Computed values

[r2SCAN meta-GGA] Ti3Sn9O16 (C222): shear modulus = 18 GPa, Young's modulus = 50 GPa
[r2SCAN meta-GGA] MnGeO4 (P4/m): shear modulus = 57 GPa, Young's modulus = 151 GPa
[r2SCAN meta-GGA] Zr3Pt2CuIn2Sb (I-4m2): shear modulus = 65 GPa, Young's modulus = 166 GPa
[r2SCAN meta-GGA] Hf7SnO16 (P1): shear modulus = 103 GPa, Young's modulus = 267 GPa
[r2SCAN meta-GGA] YIrSi (Pnma): shear modulus = 80 GPa, Young's modulus = 205 GPa
[r²SCAN+rVV10] CdSnF6 (R-3): shear modulus = 18 GPa, Young's modulus = 44 GPa
[r2SCAN meta-GGA] Sc6Ni15Si7 (R3m): shear modulus = 87 GPa, Young's modulus = 220 GPa
[r2SCAN meta-GGA] Y3O (P6322): shear modulus = 40 GPa, Young's modulus = 101 GPa